DFT results

CdI3 (space group C2), Br substituting for I (site 2 of 4), 1 in 36; optB88-vdW (remark: doubtful: it includes the strain energy of another functional's geometry); substitution energy E_sub 0.06 eV